{"compound": "clean Si(001)-(2×1) with its surface layer replaced by Sb", "system": "neutral S atom on Si's site, cell cross-section 2.36 nm² parallel to the surface", "method": "rev-vdW-DF2//r2SCAN+rVV10", "remark": "r2SCAN+rVV10 missed its lab check; may include the trapping of the dopant's carrier; the dopant has lost some of that site's bonds", "ΔE_seg (L9 → L4, trough site between dimer rows), <0 favourable [eV]": 0.06}